Simulation summary

Crystal, Symmetry, System, Method, Remark, Formation energy E_f [eV], measured
orthorhombic NbW2Si6, #21, "neutral antisite W on the Nb sublattice, supercell size: 36 atoms, reference: pure elements", PET-OMAD-S (machine-learned potential), -, 0.8, -
rhombohedral InGaO3, #155, "neutral antisite Ga on the In sublattice, supercell size: 40 atoms, reference: pure elements", SevenNet-0 (machine-learned potential), -, -0.7, -
rhombohedral Sb, R-3m, "neutral Sb vacancy, 32-atom cell, from the pure elements", PBE+D3(BJ), doubtful: it includes the strain energy of another functional's geometry, 1.6, "Sb (rhombohedral, R-3m): vacancy formation energy 1.4 eV"
monoclinic YScN2, #12, "neutral Y self-interstitial, supercell size: 32 atoms, reference: pure elements", AM05, doubtful: it includes the strain energy of another functional's geometry, 5.0, -
orthorhombic RuSbAs, #31, "neutral antisite Sb on the As sublattice, -1% biaxial epitaxial strain on (010) (ordered-phase indexing), 24-atom simulation cell, elemental phases as reference", MACE-MPA-0 (machine-learned potential), -, 0.4, -
trigonal Ga2InN3, #164, "neutral F at an interstitial site, supercell size: 24 atoms, reference: pure elements", PBE+D4, doubtful: it includes the strain energy of another functional's geometry, 2.3, -
SnGe5Si2, R3m, "neutral Ge vacancy (site 2 of 5), 32-atom cell, from the pure elements", PET-OMat-S (machine-learned potential), -, 2.4, -
orthorhombic ordered Sn0.5Si0.5O2, #65, "neutral O vacancy (4-fold site), supercell size: 24 atoms, reference: pure elements", LDA, doubtful: it includes the strain energy of another functional's geometry, 4.3, -
rhombohedral Si4CGe3, #160, "neutral Ge vacancy (site 2 of 3), supercell size: 32 atoms, reference: pure elements", PBEsol, -, 2.6, -
Zr2InC MAX phase, #194, "neutral Zr self-interstitial, supercell size: 32 atoms, reference: pure elements", r2SCAN, -, 3.9, -
Ni2P, P31m, "neutral Ni vacancy (4-fold site), 27-atom cell, P-rich", PET-OMAD-S (machine-learned potential), -, 0.2, -
cubic ordered Al0.25Ga0.75P, #215, "neutral P vacancy, supercell size: 32 atoms, reference: pure elements", PBE, doubtful: it includes the strain energy of another functional's geometry, 3.3, -
rhombohedral CdNiO2, #166, "neutral Ni vacancy, supercell size: 32 atoms, reference: pure elements", LDA, doubtful: it includes the strain energy of another functional's geometry, 1.3, -
rhombohedral ordered Ge0.2Si0.8, #160, "neutral Si vacancy (site 7 of 8), 30-atom supercell, Ge-rich conditions", PBEsol, -, 3.5, -
Ge3Si3N8, P-6, "neutral Si vacancy, 28-atom cell, from the pure elements", revTPSS, doubtful: it includes the strain energy of another functional's geometry, 11.8, -
antifluorite Na2S, #225, "neutral S vacancy, 48-atom supercell, Na-rich conditions", PBEsol, doubtful: it includes the strain energy of another functional's geometry, 0.7, -
trigonal Li3Cl2Br, #156, "neutral F at an interstitial site, supercell size: 36 atoms, reference: pure elements", SevenNet-0 (machine-learned potential), -, -2.3, -
tetragonal Ba2BiTaO6, #87, "neutral Ba vacancy, supercell size: 30 atoms, reference: pure elements", BLYP, doubtful: it includes the strain energy of another functional's geometry, 7.5, -
L12 PtAu3, -, "neutral antisite Au on the Pt sublattice, 32-atom supercell, Pt-rich conditions", PET-OMAD-S (machine-learned potential), -, -0.2, -
GeSb2Se4, -, "neutral antisite Ge on the Sb sublattice (site 2 of 2) in a sheet, supercell size: 28 atoms, reference: pure elements", MACE-MPA-0 (machine-learned potential), doubtful: it includes the strain energy of another functional's geometry, -0.1, -
hexagonal Zr3O, #182, "neutral C at an interstitial site, 24-atom supercell, O-rich conditions", PBE, -, -1.7, -
monoclinic MgSnO2, #6, "neutral O vacancy (site 4 of 6), supercell size: 24 atoms, reference: pure elements", rev-vdW-DF2, -, 4.2, -
monoclinic Si11C, #8, "neutral O at an interstitial site, 36-atom supercell, Si-rich conditions", PBEsol, -, -2.9, -
tetragonal TiSi2C3, #119, "neutral Ti vacancy, supercell size: 54 atoms, reference: pure elements", PW91, doubtful: it includes the strain energy of another functional's geometry, 6.8, -
hcp Cu, P63/mmc, "neutral Cu vacancy, under +2% of biaxial strain in the (0001) plane, 36-atom cell, from the pure elements", EAM (force field), -, 1.3, "Cu (fcc, Fm-3m): vacancy formation energy 1.17 eV (differential dilatometry)"
orthorhombic Al2B4PN5, #21, "neutral Li at an interstitial site, supercell size: 24 atoms, reference: pure elements", PBEsol, -, 3.2, -
trigonal In5GaAs5Sb, #156, "neutral In vacancy (site 1 of 5), supercell size: 48 atoms, reference: pure elements", PBEsol, -, 2.4, -
trigonal ordered Mg0.5Zn0.5O, #156, "neutral H at an interstitial site, supercell size: 36 atoms, reference: pure elements", PET-OMat-S+D3(BJ) (machine-learned potential), -, 1.5, -
tetragonal TiTaNbC3, #107, "neutral Ti vacancy, supercell size: 30 atoms, reference: pure elements", r2SCAN, -, 5.8, -
monoclinic As2Se3, #12, "neutral Se vacancy (site 3 of 3), 30-atom supercell, As-rich conditions", LAK, doubtful: it includes the strain energy of another functional's geometry, 0.9, -
Ge2SeTe, P3m1, "neutral Ge vacancy (site 6 of 6), 36-atom cell, from the pure elements", r2SCAN, -, 0.5, -
cubic ordered Mg0.75Zn0.25O, #221, "neutral O vacancy (next to 4 Mg and 2 Zn), supercell size: 32 atoms, reference: pure elements", r2SCAN, -, 6.2, -